Computed values

formula & space group & case & theory & remark & result & expt. \\
\hline
RhFe$_{2}$ & #227 & - & rev-vdW-DF2 & - & formation energy 0.04 eV per atom & - \\
Au$_{4}$YMg & #216 & - & HSE06 & - & calculated band gap 0.00 eV & - \\
Ba3In2As3P & C2 & at 3 GPa & PBEsol & - & volume 28.9 Å³ per atom & - \\
Al$_{2}$Ga$_{2}$N$_{3}$Sb & #38 & - & r2SCAN & - & formation energy -0.37 eV per atom & - \\
Sn$_{2}$Ge$_{7}$Si & #1 & - & r2SCAN & - & mean distance from Sn to its 4 nearest neighbours 2.635 Å & - \\
Mg2Si2P3Sb & C2 & - & HSE06 & - & calculated smallest direct gap 1.621 eV; hole mass (harmonic mean over directions) 0.313 m_e & - \\
Co4Al3Ge & P4/mmm & -2% biaxial strain in the (001) plane & PBEsol+SOC & - & density of states within about 0.2 eV of the Fermi level 0.517 states/eV per atom; largest spin moment on one atom 0.487 μB; largest orbital moment on one atom, in size 0.015 μB & - \\
IrLiS$_{2}$ & #164 & - & RPA@r2SCAN & - & formation energy -0.91 eV per atom & - \\
GeSi3 & R3m & - & PET-OMAD-S (machine-learned potential) & - & mean lattice thermal conductivity at 300 K 62.17 W/(m K); lattice thermal conductivity across the c axis at 300 K 66.09 W/(m K); lattice thermal conductivity along the c axis at 300 K 54.31 W/(m K); mean lattice thermal conductivity at 300 K with a single isotope of each element 69.49 W/(m K) & Si0.75Ge0.25 (alloy, amorphous): thermal conductivity = 0.76 W/(m K) (298 K, sputtered film, out-of-plane), thermal conductivity = 0.76 W/(m K) (298 K, cross-plane, sputtered film), thermal conductivity = 0.76 W/(m K) (film, differential 3-omega) \\
Ba2ErPO6 & Fm-3m & - & PBEsol+SOC & - & magnetic moment 0.29 μB per atom & - \\
In$_{2}$PSb & #12 & - & HISS+SOC & - & density of states within about 0.4 eV of the Fermi level 0.357 states/eV per atom & - \\
GaIn$_{4}$P$_{4}$As & #44 & - & GFN1-xTB (tight binding) & - & lowest optical phonon at the zone centre (negative if imaginary) 30.89 cm⁻¹ & - \\
Ge$_{4}$SSe$_{2}$Te & #65 & - & r2SCAN & without LO-TO splitting & highest zone-center phonon 181 cm⁻¹ & - \\
DyAu3Ga2 & P6/mmm & - & PBEsol+SOC & - & magnetic moment 0.75 μB per atom & - \\
BiNi$_{6}$Sb & #65 & - & N12-SX & - & density of states within about 0.2 eV of the Fermi level 0.443 states/eV per atom & - \\
Hg$_{2}$Cd$_{2}$STe$_{3}$ & #25 & - & PBEsol & - & formation energy -0.28 eV per atom & - \\